DFT results

crystal & symmetry & functional & remark & calculated bandgap energy [eV] \\
\hline
BaPtRhO6 & P312, No. 149 & hybrid DFT (HSE06) & - & 0.5 \\
NbB5O10 & P2_1/c, No. 14 & hybrid DFT (HSE06) & - & 5.2 \\
NaAlO2 & P4_12_12, No. 92 & hybrid DFT (HSE06) & - & 5.5 \\
KSrAsO4 & P2_12_12_1, No. 19 & DFT (r2SCAN) & - & 4.9 \\
ScIrB4 & Pbam, No. 55 & DFT (r2SCAN) & - & 0.0 \\
NaMnPaS4 & Imma, No. 74 & hybrid DFT (HSE06) & - & 2.2 \\
ThH2Br2 & R-3m, No. 166 & hybrid DFT (HSE06) & - & 3.7 \\
AuGeSiP3 & Cm, No. 8 & hybrid DFT (HSE06) & - & 0.0 \\
RbNiU2S4 & Cmcm, No. 63 & hybrid DFT (HSE06) & - & 0.3 \\
CsTiF5 & Immm, No. 71 & hybrid DFT (HSE06) & - & 6.5 \\
C10H8Cl4N2Zn & P-1, No. 2 & hybrid DFT (HSE06) & - & 4.5 \\
CsRbMgPb & Ama2, No. 40 & hybrid DFT (HSE06) & - & 0.2 \\
Sr2AgWO6 & C2/m & hybrid DFT (HSE06) & - & 1.9 \\
DyHoCBr2 & P3m1, No. 156 & hybrid DFT (HSE06) & 4f levels left out & 1.5 \\
K8HBr3Cl4 & R-3m, No. 166 & hybrid DFT (HSE06) & - & 4.6 \\
Cu5Si2S7 & Cc, No. 9 & hybrid DFT (HSE06) & - & 0.0 \\
VS2 & Fmm2 & hybrid DFT (HSE06) & - & 0.7 \\
K5ReO6 & C2/m, No. 12 & DFT (r2SCAN) & - & 2.8 \\
VO2F & P3_1, No. 144 & hybrid DFT (HSE06) & - & 3.5 \\
SrCdMnF6 & P4_2nm, No. 102 & hybrid DFT (HSE06) & - & 4.0 \\
C15H8ClFO2 & P-1 & r²SCAN+rVV10 & - & 3.0 \\
La2Fe5C4 & Fmmm, No. 69 & hybrid DFT (HSE06) & - & 0.0 \\
NaLiInF5 & C2/c, No. 15 & hybrid DFT (HSE06) & - & 7.3 \\
C18H16Br2N4 & P2_1/c, No. 14 & hybrid DFT (HSE06) & - & 2.5 \\
Ca2Cu4SnAs3 & P-4m2, No. 115 & DFT (r2SCAN) & - & 0.0 \\
Na2BeTiS4 & I-4, No. 82 & hybrid DFT (HSE06) & - & 3.3 \\
C11H16Cl2CuN4 & P-1 & r²SCAN+rVV10 & - & 1.6 \\
NaCd4As3 & R-3m, No. 166 & hybrid DFT (HSE06) & - & 0.1 \\
C17H11LaO11 & P-1, No. 2 & hybrid DFT (HSE06) & - & 4.1 \\
K2TcBr4Cl2 & C2/m, No. 12 & r²SCAN+rVV10 & - & 1.8 \\
Mg2TiRh4Ge & P4/mmm & hybrid DFT (HSE06) & - & 0.0 \\
Rb2CoMnBr6 & P-1 & hybrid DFT (HSE06) & - & 3.3 \\